Ti3VCr2N6 (C2/m, #12) by r2SCAN => formation energy per atom -1.43 eV/atom
Lu3Sb2S (P-3m1, #164), at the lattice parameters of Sc3Sb2S by HSE06 => theoretical VBM–CBM gap 0.00 eV
chalcopyrite beryllium silicon nitride, -0.75% biaxial strain parallel to (100) by HSE06+BSE => index of refraction at 589 nm (excitons included) 2.174
MgY3O (Pm-3m, #221) by HSE06 => ν (Hill average) 0.204, longitudinal wave velocity of the polycrystalline aggregate 5.689 km s⁻¹, polycrystalline transverse sound velocity 3.469 km s⁻¹, Debye temperature derived from elastic moduli 403.8 K